Simulation summary

Task: estimate the rev-vdW-DF2 result for WMo3Te8 (tungsten molybdenum telluride) (space group Imm2) (under uniaxial strain of -1% in the [100] direction).
Answer: maximum first-shell W–neighbour separation r_max 2.736 Å and average lateral strain 0.194 %